Computed values

According to HSE06 on r²SCAN geometries, an O atom (bonded to 1 In and 2 Ga at 1.84 to 2.09 Å) in amorphous InGaZnO₄ quenched at 3 K/ps (pristine, quenched model 7) (remark: such values missed their lab check; a learned potential made the glass) has a C_Q(¹⁷O) of 6.10 MHz.